tetragonal Ba$_{2}$CoO$_{7}$Si$_{2}$, for T = 600 K
functional: r²SCAN+U
50% thermal conductivity accumulation frequency: 41 cm^-1
90% thermal conductivity accumulation frequency: 183 cm^-1

Ge$_{2}$W in #62, for T = 600 K
functional: r²SCAN
50% thermal conductivity accumulation frequency: 90 cm^-1
90% thermal conductivity accumulation frequency: 172 cm^-1